Simulation summary

r2SCAN+rVV10 shifted to the HSE06 gap predicts that CaSn5Se6 [C2/m] has a computed onset above band gap of 0.27 eV, an onset of direct absorption at 10 per μm of 1.20 eV, a direct absorption at 589 nm of 61 per μm and an efficiency of an ideal solar cell 0.5 μm thick by direct absorption of 8.3 %.
r2SCAN meta-GGA predicts that Ti2CrIr2CuAl2 [P-4m2] has a states at the Fermi level of 0.24 per eV per atom.
r2SCAN+U gives Eu2PuMoO6 [C2/m] a nearest neighbours (Mo–O) of 2.10 Å, a nearest neighbours (Pu–O) of 2.21 Å and a nearest neighbours (Eu–O) of 2.41 Å.
r2SCAN meta-GGA predicts that BaLa2MgCo [P4/mmm] has a permittivity at 633 nm (ε1) of -5.1 and a permittivity at 633 nm (ε2) of 15.
r2SCAN+rVV10 predicts that Y8GeAs3Te4 [R-3m] has a states at the Fermi level per eV per atom of its element (Te 5p) of 0.079.
r2SCAN meta-GGA predicts that Y3NiGa5 [P-62m] has an elastic constant (C11) of 157 GPa, an elastic constant (C12) of 50.2 GPa, an elastic constant (C13) of 58.7 GPa, an elastic constant (C33) of 167 GPa and an elastic constant (C44) of 88.2 GPa.
r2SCAN meta-GGA gives CuZn2(PO4)2 [P-1] an electron effective mass of 29.00 m_e.
HSE06 hybrid DFT gives PtZr6N4 [Cmcm] a computed band gap with spin-orbit coupling of 0.00 eV.